{"compound": "Cu3Mg2O5", "space_group": "Cmmm", "method": "r²SCAN+U with independent particles and r²SCAN+U's gap, at long wavelengths", "static birefringence Δn (IPA)": 0.990, "zero-frequency IPA refractive index n(0)": 2.60}
{"compound": "NdRh3H6", "space_group": "Cm", "method": "r²SCAN", "remark": "4f moments left out", "net magnetic moment μ [μB/atom]": 0.00}
{"compound": "CaPr2BeO5", "space_group": "Pna21", "method": "r²SCAN", "E_f [eV atom⁻¹]": -3.37}
{"compound": "Sc2Zr", "space_group": "C2/m", "method": "r²SCAN", "hyperbolic window width ΔE [eV]": 0.00, "CIELAB chroma": 2, "L* colour parameter": 80, "colour coordinate a*": 0.00, "CIELAB b*": -2, "smallest principal plasma frequency ħω_p [eV]": 2.13}